Calculated properties

Compound & Space group & System & Theory & Remark & Result \\
\hline
an adlayer of MoCp on Mo(111) & - & 1.55 nm² cell & optB88-vdW//rev-vdW-DF2 & not checked against measurements & mean formation energy per adsorbate (4.5 per nm², against Mo(s), CH4(g) and H2(g)) 4.47 eV \\
reaction [VO(OH)3] + C2H2O4 ⇌ [VO(C2O4)(OH)(H2O)2] in aqueous solution & - & ligand, in any protonation state: oxalate & ωB97M-V/SMD//B3LYP-D4 with 12 explicit outer waters plus a DLPNO-CCSD(T) correction found without them & not checked against measurements, and ωB97M-V/SMD's mean absolute error on binding constants is 1.8 log units; a large T1 diagnostic & log10 of the equilibrium constant at 25 °C 7.6 \\
the product complex of the gas-phase ligand exchange RhCp(CO)2 + AlH3 → RhH(CO)2 + AlH2Cp & - & singlet & ωB97X-D3(BJ) & - & entropy at 298 K and 1 bar relative to the separated reactants -137.5 J/(mol K); Rh-Al distance (additional bond between the two reactants) 2.52 Å; Rh-Al Mayer bond order (additional bond between the two reactants) 0.44; Rh-H distance (additional bond between the two reactants) 1.67 Å; Rh-H Mayer bond order (additional bond between the two reactants) 0.50; total Hirshfeld charge on the first reactant's atoms 0.01 e \\
4H-carborundum & P6_3mc, hexagonal & carbon-hydrogen pair (C_i–H_i), 4H polytype, charge -1, C1 symmetry, local vibrational mode: the highest of 7 found about its light atoms, mainly a stretch of C-H & r2SCAN & further local modes may be missing & isotope shift of the harmonic wavenumber (D in place of the defect's H) -798.6 cm-1; harmonic H/D wavenumber ratio (D in place of the defect's H) 1.366; isotope shift of the harmonic wavenumber (¹³C in place of ¹²C at the defect's C) -7.7 cm-1 \\
CH3C(O)CHCHCHCH(a) → CH2C(O)CHCHCHCH(a) + H(a) on the Ir(211) facet & - & - & rev-vdW-DF2 & this method missed its lab check & activation barrier from the adsorbed reactant 0.45 eV \\
the gas-phase dissociation Rh(CO)4⁺ → Rh(CO)3 + CO⁺ & - & - & ωB97M-V//ωB97X-D3(BJ) & not checked against measurements & dissociation energy at 0 K 8.63 eV \\
CF3COOH adsorbed on Co(0001), with a full layer of H in fcc hollows & - & coverage 1.19 per nm², reacted: C2H2O2F3 (with H from the surface, on Co) & rev-vdW-DF2 & not checked against measurements; other products may be lower & reactive adsorption energy from the gas (negative if exothermic) -0.29 eV \\
C in place of one Al atom 5.4 Å below the Al-terminated Al3Ti(110) surface & - & C relaxes off the site & r2SCAN+rVV10 on rescaled rev-vdW-DF2 geometries & the same calculation in rev-vdW-DF2 missed its lab check on pure metals & substitution energy (C taken from gaseous CH4 minus 2 H2, Al returned to solid Al) 3.75 eV \\
amorphous In-Ga-Zn oxide (In:Ga:Zn = 1:1:2) & - & H atom (neighbours Zn at 1.68 Å (which has 3 O), In at 1.88 Å (5 O); nearest O at 2.73 and 2.77 Å) at an O vacancy holding one H (charge 0; as H on metal; the missing O was bonded to 3 In and 1 Zn; nearest metals Zn at 1.9 Å, In at 2.2 Å, In at 2.8 Å, In at 3.4 Å and Zn at 3.8 Å) & LAK on r2SCAN geometries & a learned potential made the glass; this form is never the stable one in HSE06 & net s spin on the atom (in its PAW sphere) 0.003 electrons \\
post-abstraction complex for MoCl5 + SiH3 → MoCl4 + SiH3Cl (gas phase) & - & spin multiplicity 3 & PBE0-D3(BJ)//ωB97X-D3(BJ) & not checked against measurements & enthalpy at 298 K relative to the separated reactants -286.3 kJ/mol \\
amorphous SiO2 film surface with an areal OH density of 4.1/nm² & - & WCl5 adsorbed on a full inhibitor layer of (dimethylamino)trimethylsilane (bound by SiMe3(NMe2) + H* → SiC3H9* + C2H7N; 2.8 per nm²), 1.45 nm² periodic slab model & HSE06-D3(BJ)//r2SCAN+rVV10 & not checked against measurements; one patch of a glass that a learned potential made; the slab has a lower form & molecular adsorption energy (negative if bound) -0.72 eV \\
gas-phase reaction AlMe2(hmds) → AlMe2 + hmds & - & hmds: bis(trimethylsilyl)amido & PBE0-D3(BJ) & not checked against measurements & bond dissociation enthalpy at 298 K 454.2 kJ/mol; reaction entropy at 298 K and 1 bar 207 J/(mol K) \\
bare ruthenium(0001) & - & reaction Ru(tmm)(CO)3 → C7H5O3Ru* + H* (by C-H scission; Ru(tmm)(CO)3 = tricarbonyl(trimethylenemethane)ruthenium) at a full inhibitor layer of hexanethiol (bound by HexSH → C6H13S* + ½ H2; 5.7 per nm²), less one molecule per cell,, 1.57 nm² periodic slab model & r2SCAN+rVV10 & not checked against measurements & transition-state energy (relative to the separated reactants) 0.73 eV; activation barrier (from the adsorbed state) 1.31 eV; shift of the transition-state energy by the inhibitor (inhibited less uninhibited surface, each at its best site) 4.36 eV; reaction energy (from the separated reactants to the adsorbed products) 0.16 eV \\
HF adsorbed on amorphous HfO2 with 6.7 F per nm² & - & coverage 0.84 per nm², intact & RPBE-D3//r2SCAN+rVV10 & not checked against measurements; one small patch, and a learned potential made the glass; the surface is metastable, as it has a lower form; at best metastable, as a reacted form is lower in r2SCAN+rVV10; a bond of the surface opens & adsorption energy (negative if bound) -0.84 eV \\
clean (110)-oriented RuAl surface & - & surface Ru atom (bonded to 6 Al and 4 Ru, and to O of the adsorbate; level with the adsorbate-free surface's top heavy atom) beside intact adsorbed MoOCl4, adsorbed at an areal density of 1.00/nm² & RPBE ΔSCF on r2SCAN+rVV10 geometries & its lab check passed, but had no case like this; at best metastable, as a reacted form is lower & core-level Ru 3d5/2 binding-energy shift (relative to the substrate's own line) -0.15 eV \\
AlH2(Me-amd) on Al/Rh-terminated RhAl(110) & - & Me-amd: N,N'-dimethylacetamidinate & rev-vdW-DF2 & - & zero-point energy change on adsorption 0.01 eV; net Bader charge on the adsorbate 0.74 e; work function change on adsorption (one adsorbate per 1.01 nm²) -1.68 eV; highest harmonic wavenumber of the adsorbate 3059 cm-1 \\